Q: What does SCAN+rVV10 give for WZr3Se4Te4 (space group P3m1)?
A: The energy of formation is -0.77 eV per atom.

Q: What does WC give for Ga4N2PAs (space group P3m1) (remark: doubtful: it includes the strain energy of another functional's geometry)?
A: The energy of formation is -0.14 eV per atom.

Q: What does DFT (r2SCAN) give for Pb4CdS3Se2 (space group I4mm)?
A: The energy of formation is -0.67 eV per atom.

Task: estimate the PET-OMat-S (machine-learned potential) result for MoAl2Cu (space group Pmmm).
Answer: energy of formation -0.12 eV per atom

Task: estimate the mBEEF result for Co4HfZrSi4 (space group Cmmm).
Answer: energy of formation -0.75 eV per atom

Q: What does DFT (r2SCAN) give for L12 TaIr3 (space group Pm-3m)?
A: The energy of formation is -0.74 eV per atom.

Task: estimate the WC result for YMoN3 (space group Ama2) (remark: doubtful: it includes the strain energy of another functional's geometry).
Answer: energy of formation -0.98 eV per atom

Q: What does DFT (LDA) give for ZrNbSe4 (space group I-4m2)?
A: The energy of formation is -0.90 eV per atom.

Q: What does DFT (PBEsol) give for Rb2CuAuC4 (space group Pmmm)?
A: The energy of formation is 0.33 eV per atom.

Q: What does DFT (LDA) give for Ag2SrGeCl6 (space group R3) (remark: doubtful: it includes the strain energy of another functional's geometry)?
A: The energy of formation is -1.25 eV per atom.

Task: estimate the hybrid DFT (HSE06) result for CrB-type niobium monoboride (remark: doubtful: it includes the strain energy of another functional's geometry).
Answer: energy of formation -0.93 eV per atom

Task: estimate the SCAN result for CaLaGaSi (space group Amm2) (remark: doubtful: it includes the strain energy of another functional's geometry).
Answer: energy of formation -0.67 eV per atom

Task: estimate the SCAN result for Ba2MgH6 (space group P-3m1).
Answer: energy of formation -0.58 eV per atom

Q: What does DFT (LDA) give for ordered MgCl1.5Br0.5 (space group Pmm2)?
A: The energy of formation is -1.88 eV per atom.

Q: What does hybrid DFT (HSE06) give for TaPt2 (space group Cmcm)?
A: The energy of formation is -0.94 eV per atom.

Q: What does DFT (PBEsol) give for Pb4GeSe3Te2 (space group R3m)?
A: The energy of formation is -0.38 eV per atom.